crystal & symmetry & system & functional & remark & work function Φ [eV] & expt. \\
\hline
Ni$_{2}$CoSe$_{4}$(001) & C2/m, no. 12 & 10.6 Å thick film & r2SCAN+SOC & - & 5.34 & - \\
Sn$_{3}$Ni$_{2}$ & - & (0001) slab, thickness ≈ 12 Å, Ge substituted for the outermost Sn & r²SCAN & - & 4.68 & - \\
ZnZr$_{2}$C & - & (001) slab, around 9 Å in thickness, indices relative to the ordered structure's axes, outermost Zn exchanged for Li & GGA-PBEsol & - & 3.53 & - \\
Bi$_{2}$Hg(0001) & P$\bar{3}$m1, no. 164 & 10.7 Å thick film & v2-sregTM & - & 4.30 & - \\
Ni$_{4}$Pd$_{2}$Co(11$\bar{2}$0) & R3m, no. 160 & 3.9 Å thick film & r²SCAN & - & 4.51 & - \\
3C-Ag(311) & - & 9.8 Å thick film & mBEEF & - & 4.15 & Ag (Fm-3m): work function 4.3 eV (bulk) \\
B2 CoZr(110) & Pm$\bar{3}$m, no. 221 & 6.7 Å thick film & MVS & not the ground state & 3.97 & - \\
V8Cr & I4/mmm & (101) surface, 8.4 Å film & HSE & - & 3.69 & - \\
Ir$_{5}$Fe(010) & Cm, no. 8 & 5.4 Å thick film & r²SCAN & - & 4.89 & - \\
Sn$_{3}$Au$_{3}$In(0001) & R$\bar{3}$, no. 148 & 11.9 Å thick film & HSE & - & 4.35 & - \\
InNbTa(100) & I4mm, no. 107 & 6.9 Å thick film & GGA-PBEsol & - & 3.66 & - \\
ScTeSe4 & C2/m & sheet, 3 layers & HSE06+D3(BJ) & doubtful: the cells may differ in a second way, such as a distortion that only some of them made, so their differences needn't come from the stated change & 6.06 & - \\
Au4In2Sb & R-3m & (0001) surface, 13.2 Å film & HSE & - & 4.39 & - \\
Ni$_{2}$SrGe(11$\bar{2}$0) & R$\bar{3}$m, no. 166 & 8.2 Å thick film & HSE & - & 3.33 & - \\
Sn$_{2}$In$_{3}$NiY$_{3}$(10$\bar{1}$0) & P$\bar{6}$2m, no. 189 & 13.0 Å thick film & vdW-DF2 & - & 3.28 & - \\
ScRuIn & I4mm & (110) surface, 11.8 Å film & GGA-PBEsol & - & 4.21 & - \\
Cu$_{5}$Co$_{2}$(100) & Immm, no. 71 & 6.1 Å thick film & LDA & - & 4.53 & - \\
TaW4Mo & P21/m & (001) surface, 15.5 Å film & optB88-vdW & - & 4.05 & - \\
InZnMg$_{3}$(001) & C2/m, no. 12 & 9.3 Å thick film & HSE & - & 4.19 & - \\
ScMoC2 & - & (11-20) film, about 8 Å thick (on the ordered crystal's own axes) & HSE & - & 3.59 & - \\
ZrHf$_{3}$C$_{2}$N$_{2}$(010) & C2/m, no. 12 & 6.5 Å thick film & LDA & - & 3.26 & - \\
In$_{2}$Ge(110) & Fm$\bar{3}$m, no. 225 & 4.8 Å thick film & WC & - & 4.11 & - \\
ordered Ba$_{2}$As$_{0.5}$P$_{0.5}$(101) & P4/mmm, no. 123 & 13.2 Å thick film & r2SCAN+D3(BJ) & - & 2.08 & - \\
L12 Ni$_{3}$Pt(111) & Pm$\bar{3}$m, no. 221 & 6.2 Å thick film & r²SCAN & - & 4.86 & - \\
Al2Se3 & P3m1 & sheet, 3 layers & r2SCAN+rVV10 & doubtful & 6.83 & - \\
Ba2AgSi & R3m & (11-20) surface, 4.6 Å film & LDA & - & 1.82 & - \\
Cu$_{4}$Pt$_{2}$La$_{3}$ & - & (001) slab, t$_{film}$ ≈ 8 Å, surface ∥ parent {10-11}_hex & GGA-PBEsol & - & 3.26 & - \\
MoTa(100) & C2/m, no. 12 & 15.9 Å thick film & r2SCAN+SOC & - & 3.92 & - \\
Rh2S3 & Pbcn & (010) surface, 8.9 Å film & GGA-PBEsol & - & 5.56 & - \\
Pt$_{2}$YCa(110) & P4/mmm, no. 123 & 12.2 Å thick film & r²SCAN & - & 3.12 & - \\
CeCu2In & Fm-3m & (110) surface, 4.7 Å film & LDA+SOC & - & 3.16 & - \\
Ag$_{2}$Mg$_{4}$Ca(001) & P4$_{2}$/mnm, no. 136 & 11.3 Å thick film & GGA-PBEsol & - & 3.72 & - \\